Calculated properties

r2SCAN run on CaMg9Pd3 (No. 12) finished: palladium 4d occupation number per atom = 9.7, occupied Pd 4d band centre relative to EF = -3.13 eV